Ca2NaOSb (space group No. 123) was studied in DFT (PBEsol), where its hole mass (harmonic mean over directions) equals 0.140 m_e, its shear modulus (Hill average) equals 45.21 GPa, its Young's modulus (Hill average) equals 107.3 GPa, its elastic constant C11 equals 116.1 GPa and its elastic constant C12 equals 37.15 GPa. Within r2SCAN+rVV10, Ta4Ti3 (space group No. 191) is found to have a volume of 17.5 Å³/atom.